## rhombohedral W$_{3}$Nb$_{4}$ [R-3m, #166], (0001) face, 19.4 Å thick
HSE06 results
calculated energy gap: 0.00 eV

## hexagonal SnPdSc [P-62m, #189]
TM results
density of states within about 0.4 eV of the Fermi energy: 0.416 states/eV per atom

## KNdS2 [R-3m]
r2SCAN results
magnetic moment per atom: 0.75 μ_B/atom

## monoclinic ordered BaIrAl$_{0.5}$In$_{3.5}$ [P2/m, #10]
r2SCAN results
formation energy: -0.53 eV/atom